Simulation summary

PBEsol predicts that the band of the O-H stretch of OH bonded to Hf and Si (one mode per cell) at the reacting site before the step O-HfCl2(OH)* + H2O → O-HfCl(OH)2* + HCl (earlier: HfCl4 binds at O-H and loses Cl as HCl, then H2O replaces the grafted group's Cl with OH, releasing HCl) on α-cristobalite SiO2(101) with a single-silanol density of 4.9 nm⁻² (1.6 nm² cell) (remark: such values missed their lab check in r2SCAN+rVV10) has a harmonic frequency of 3578 cm^-1.